## MoNbS4 in P-6m2, #187, +2.4% biaxial strain in the (0001) plane
GFN1-xTB (tight binding) results
V/N: 17.8 Å3/atom

## NaCuH2Se2 in C2
PBEsol results
V/N: 20.8 Å3/atom